amorphous In-Ga-Zn oxide (In:Ga:Zn = 10:1:1), In atom (bonded to 5 O; 3.44 Å from the defect) at an O vacancy holding one H (charge +1; as H on metal; the missing O was bonded to 3 In and 1 Ga; nearest metals Ga at 1.8 Å, In at 2.2 Å, In at 2.5 Å, In at 2.8 Å and In at 3.6 Å) | HSE06 on r2SCAN geometries (remark: such values missed their lab check, which had only other elements; a learned potential made the glass; the structure isn't a minimum in HSE06) | quadrupole coupling C_Q of ¹¹⁵In: 180 MHz
amorphous In-Ga-Zn oxide (In:Ga:Zn = 3:1:1), In atom (bonded to 6 O at 2.07 to 2.40 Å), defect-free, quenched sample 8 | LAK on r2SCAN geometries (remark: such values missed their lab check, which had only other elements; a learned potential made the glass) | quadrupole coupling C_Q of ¹¹⁵In: 129 MHz
bare monoclinic HfO2(-111), surface Hf atom (bonded to 6 O, and to Cl of the adsorbate; 1.3 Å below the adsorbate-free surface's top heavy atom; one of 4 alike) beside reacted GeCl4 (split into Cl3Ge (on Hf and O) and Cl (on Hf)), coverage 0.76 per nm² | r2SCAN+rVV10 (remark: other products may be lower) | shortest bond length Hf-O: 2.05 Å | longest bond length Hf-O: 2.20 Å | bond length Hf-Cl (to the adsorbate): 2.59 Å
orthorhombic zirconium disilicide (Cmcm), solute Y atoms, Δμ_i ≤ 0 and vacancy E_f ≥ 0 as the only bounds on the rich limits, no limits from other compounds | PBEsol on r2SCAN geometries (remark: the same calculation in r2SCAN missed its lab check) | equilibrium activation energy of diffusion by Zr vacancies, from its most stable site (Zr-rich): 8.84 eV | equilibrium activation energy of diffusion by Zr vacancies, from its most stable site (Si-rich): 6.56 eV